Calculated properties

r2SCAN on HSE06 geometries run on monoclinic HfO2, Hf-site Ru, charge +1, spin 3/2, about C1 symmetry, nucleus: O with 3 Hf at 2.06 to 2.12 Å, 2.76 Å from the atom with the most spin finished: oxygen-17 quadrupole coupling constant (QCC) = 1.68 MHz, local spin population from Voronoi analysis = 0.034 electrons
r2SCAN on HSE06 geometries run on alpha-Al2O3 (R-3c), interstitial N, charge +2, spin 1/2, about C1 symmetry, nucleus: O with 1 N at 1.33 Å and 3 Al at 1.90 to 2.13 Å, 1.33 Å from the atom with the most spin (remark: a lower, rearranged state exists) finished: oxygen-17 quadrupole coupling constant (QCC) = -11.2 MHz, local spin population from Voronoi analysis = 0.099 electrons
r2SCAN on HSE06 geometries run on B4 ZnO, Zn-site Au, charge +2, spin 1/2, about Cs symmetry, nucleus: O with 3 Zn at 2.01 to 2.03 Å and 1 Au at 2.31 Å, with the most spin finished: oxygen-17 quadrupole coupling constant (QCC) = -6.48 MHz, local spin population from Voronoi analysis = 0.390 electrons
r2SCAN on HSE06 geometries run on alpha-quartz SiO2 (P3221), interstitial Ag, charge +2, spin 1/2, about C2 symmetry, nucleus: O with 2 Si at 1.57 to 1.63 Å, 4.16 Å from the atom with the most spin, mean of 2 alike finished: oxygen-17 quadrupole coupling constant (QCC) = -5.01 MHz, local spin population from Voronoi analysis = 0.015 electrons